DFT results

## Rh5Pt7 (C2/m)
DFT (r2SCAN) results
formation energy: -0.03 eV/atom

## Ni8BP2 (C2/m)
DFT (r2SCAN) results
formation energy: -0.34 eV/atom

## Ni4In (I4/m)
DFT (r2SCAN) results
formation energy: 0.00 eV/atom

## Pt3Si (C2/m)
DFT (r2SCAN) results
formation energy: -0.53 eV/atom
measured: Pt3Si (phase not stated): formation enthalpy = -211 kJ/mol (298 K)

## C6H6CoN8O4 (C2/c)
r2SCAN+rVV10 results
formation energy: -0.25 eV/atom

## C6H6I2N2O (P-1)
r2SCAN+rVV10 results
formation energy: -0.17 eV/atom

## C16H15N3S2 (P-1)
r2SCAN+rVV10 results
formation energy: 0.03 eV/atom

## VMnSi4 (C2/m)
DFT (r2SCAN) results
formation energy: -0.31 eV/atom

## Y2Ir5Zn5 (Pmmm)
DFT (r2SCAN) results
formation energy: -0.51 eV/atom

## La2Ni4AuP3 (P-4m2)
DFT (r2SCAN) results
formation energy: -0.87 eV/atom

## CsLiLa2Se4 (Cmcm)
r2SCAN+rVV10 results
formation energy: -2.06 eV/atom

## Co4ZnGe6 (I-42m)
DFT (r2SCAN) results
formation energy: -0.03 eV/atom

## HfCo4Zn8 (I4/mmm)
DFT (r2SCAN) results
formation energy: -0.10 eV/atom

## CaCo4B4 (P42/n)
DFT (r2SCAN) results
formation energy: -0.34 eV/atom

## ScGaGe (Cmmm)
DFT (r2SCAN) results
formation energy: -0.56 eV/atom

## Cs2PuI4Cl2 (C2/m)
r2SCAN+rVV10 results
formation energy: -1.76 eV/atom

## Li2PbMg3O6 (C2/m)
DFT (r2SCAN) results
formation energy: -2.27 eV/atom

## Hf3Co2Pd2As4 (Pm)
DFT (r2SCAN) results
formation energy: -0.75 eV/atom

## Ag4In3 (I4/mmm)
DFT (r2SCAN) results
formation energy: -0.01 eV/atom

## In2Sn2Se5 (C2/m)
r2SCAN+rVV10 results
formation energy: -0.52 eV/atom

## Rb3LiCu2Br8 (C2/m)
r2SCAN+U+rVV10 results
formation energy: -1.24 eV/atom

## Zr2Rh4Zn3 (C2/m)
DFT (r2SCAN) results
formation energy: -0.69 eV/atom

## Y2CuAl (Fm-3m)
DFT (r2SCAN) results
formation energy: -0.31 eV/atom

## CdCoPuO6 (P-31c)
r2SCAN+U results
formation energy: -1.83 eV/atom

## BeSO4·4H2O (I-4c2)
r2SCAN+rVV10 results
formation energy: -1.40 eV/atom
measured: formation enthalpy = -2423.8 kJ/mol for BeSO4(H2O)4 (tetragonal, 298.15 K)

## BaGa2I4 (C2/m)
r2SCAN+rVV10 results
formation energy: -0.97 eV/atom

## Mn3Ti3Sb2O16 (P1)
r2SCAN+U results
formation energy: -2.27 eV/atom

## Cu2MgInS4 (I-42m)
DFT (r2SCAN) results
formation energy: -0.77 eV/atom

## Cs2SF6 (P-3m1)
DFT (r2SCAN) results
formation energy: -2.24 eV/atom

## Sc5Co2AuIn2 (P4/mbm)
DFT (r2SCAN) results
formation energy: -0.44 eV/atom

## CaZrAs (P4/nmm)
DFT (r2SCAN) results
formation energy: -1.07 eV/atom

## TlMo3Se3 (P63/m)
DFT (r2SCAN) results
formation energy: -0.59 eV/atom